Computed values

GGA-PBE predicts that Hf4CrSi in P4/mcc, tetragonal has a mean atomic volume of 18.8 Å3/atom. GGA-PBE gives Ho5Mn3Co18B4 in P6/mmm, hexagonal a mean atomic volume of 12.6 Å3/atom. optB88-vdW predicts that Mo2TiSe6 in P-3m1, trigonal has a mean atomic volume of 21.5 Å3/atom. PET-OMat-S (machine-learned potential) gives Pb3Ti2SiO9 in P4/mmm, tetragonal a mean atomic volume of 11.9 Å3/atom.